{"formula": "BiAlSe3", "sg": "Ama2", "xc": "r²SCAN shifted to the HSE06 gap + SOC", "calculated absorption threshold measured from the band-gap energy [eV]": 0.27, "direct absorption onset at α = 10 μm⁻¹ [eV]": 2.13, "absorption coefficient at 589 nm from direct transitions [per μm]": 9.4, "ideal solar cell efficiency η (thickness L = 0.5 μm, direct absorption) [%]": 20.6}
{"formula": "ScTiAs", "sg": "I4/mmm", "xc": "r2SCAN meta-GGA", "ħω_p [eV]": 2.00, "v_F,rms [×10⁵ m/s]": 2.32, "interconnect figure of merit ρλ [×10⁻¹⁶ Ω m²]": 30.3, "minimum plasma frequency [eV]": 1.90, "highest plasma frequency ω_p in any direction [eV]": 2.05, "ρλ along the most favorable axis [×10⁻¹⁶ Ω m²]": 29.7}